With DFT-HSE06, we obtain for an As dangling bond (backed by two Ga and one In) near the interface of Al2O3 on In0.5Ga0.5As(110) (1.1 Å into the In0.5Ga0.5As from interface 2, the lower (110) face of In0.5Ga0.5As against Al2O3, total charge 0, reaction: As-H + H2O → As-OH + H2) (remark: one path at one site in one model; an end point may not be fully relaxed; not checked against measurements) a final-state energy relative to the isolated neutral passivated site and gas-phase H2O of 0.84 eV.

With RPBE, we obtain for Si_2O≡Si dangling bond near the Si(001)/HfO2 interface (0.4 Å into the Si from interface 1, the upper (001) face of Si against HfO2, total charge 0, reaction: Si-H + H2O → Si-OH + H2) (remark: one path at one site in one model; not checked against measurements) a final-state energy relative to the isolated neutral passivated site and gas-phase H2O of 0.06 eV.

With HISS, we obtain for a dangling bond of N3≡Ga• type near the Al0.25Ga0.75N(0001)/Al2O3 interface (0.9 Å into the Al0.25Ga0.75N from interface 1, the Ga face, (0001), of Al0.25Ga0.75N against Al2O3, total charge 0, reaction: among the atoms of Ga-F + H2O, a step that breaks Ga-F, O-Al, Al-F and O-H and forms O-H, Al-O and Al-F) (remark: one path at one site in one model; not checked against measurements) a final-state energy relative to the isolated neutral passivated site and gas-phase H2O of 0.37 eV.